Computed values

compound	system	method	remark	result
bare α-Al2O3(0001)	reaction SiH2Cl2 → SiH2Cl* + Cl* (dissociative adsorption), 1.37 nm² supercell	r2SCAN+rVV10	charges from the smooth valence density	transition-state Bader charge of the reacting oxygen atom -1.64 e; transition-state Bader charge of the reacting aluminum atom 2.46 e; transition-state Bader charge of the reacting silicon atom 2.73 e; transition-state Bader charge of the reacting chlorine atom -0.77 e
diamond(111) fully capped with H (one H per top C, 1.0 ML)	etch step (*C)3CH + H2O(g) → (*C)2CH(OH) + *CH (H2O breaking the C-C back bond), 0.88 nm² surface cell	r2SCAN+rVV10	charges from the smooth valence density	transition-state Bader charge q of the reacting oxygen atom -1.07 e; transition-state Bader charge q of the reacting hydrogen atom 0.02 e
hydroxylated monoclinic HfO$_{2}$(001) with a bridging OH coverage of 7.6 per nm²	etch step *Hf + *OH + HF(g) + NH3(g) → *Hf-F + H2O(g) + NH3(g) (HF turning OH into H2O, with NH3 as the proton's relay), 1.06 nm² surface cell	r2SCAN+rVV10	the saddle covers only a later part of the step	transition-state Bader charge of the reacting O atom -1.30 e; transition-state Bader charge of the reacting F atom -0.77 e; transition-state Bader charge of the reacting N atom -1.14 e